| compound | symmetry | system | functional | remark | result |
|---|---|---|---|---|---|
| α-In₂Se₃-type Al₂S₂Se QL, atomic order S-Al-Se-Al-S (bottom first) | - | with sixfold metals and the middle anion centred (AbCaB), on the polar form's lattice | DFT-PBEsol | not checked against measurements | energy difference ΔE with respect to the polar phase -48.52 meV per 5-atom cell |
| clean (111) surface of gold | - | O atom (in ClMoO2; bonded to Mo; one of 2 alike) of the adsorbed product of the step MoO2Cl2 → MoO2Cl* + Cl*, 0.86 nm⁻² coverage | r2SCAN+rVV10 | the real surface's full reconstruction is left out; the product may have lower forms | O–Mo bond length 1.69 Å; perpendicular height above the outermost heavy atom of the adsorbate-free substrate 2.9 Å |
| isolated Nb atom on defective free-standing ML 1T-TiS₂ (one V_S, upper S sublayer) | - | landing site for approach from below | r2SCAN+rVV10 | the spin state depends on the k-mesh | Hirshfeld magnetic moment of Nb 0.02 μ_B; spin moment of the whole cell (N↑ − N↓) 0.9 μ_B |
| reaction Ru(C6H6)* → Ru(cyclo[CCHCHCHCHCH])* + H* on Al/Ru-terminated RuAl(110) | - | - | r2SCAN+rVV10//rev-vdW-DF2 | the same calculation in rev-vdW-DF2 missed its lab check; the slab's lower magnetic state isn't used | reaction barrier measured from the adsorbed reactant 0.84 eV |
| wurtzite gallium nitride | P6₃mc | Fe_Ga–Al_Ga complex, overall spin moment 5 μB when the defect charge is 0, 4 μB when it is -1 | HISS + one-dimensional multiphonon theory with HSE06 coupling | such values missed their lab check badly, and real capture can be far faster | direct NMP electron capture cross section, 300 K, charge state 0 1.3e-18 cm² |
| Re | P63/mmc | dissolved Pd | PBEsol on r2SCAN geometries | the same calculation in r2SCAN missed its lab check on differences between solutes | equilibrium activation enthalpy of vacancy-assisted diffusion, with its most stable site as the zero of energy 5.35 eV |
| gas-phase ion-pair formation e⁻ + Sb(NMe2) → Sb⁻ + NMe2⁺ (rearranged) + e⁻ | - | - | B2GP-PLYP-D3(BJ)//ωB97X-D3(BJ) | not checked against measurements; a ground state's spin is unsure | 0 K thermochemical limit for the reaction 6.67 eV |
| Ru(CO)2 adsorbed on Ru/Si-terminated CsCl-type RuSi(110) precovered with 8.2 SiCl per nm² | - | periodic surface cell of 0.97 square nanometres | r2SCAN+rVV10//rev-vdW-DF2 | the same calculation in rev-vdW-DF2 missed its lab check on clean surfaces; the surface itself rearranges; the layer rearranges into a higher form than its reference, and a lower one may exist; the layer has a lower arrangement that the search missed; the search may have missed a lower arrangement of the layer; the layer is metastable | E_f (vs. Ru(s), CH₄(g), H₂O(g), H₂(g)) 4.39 eV; E_ads − E_ads(clean surface), positive if weaker 0.92 eV |